We ran HSE06+D3(BJ) on the Mg1 O2 Pb1 (100) surface in P4/nmm (t_film = 9.6 Å) and found that its computed band gap is 2.35 eV.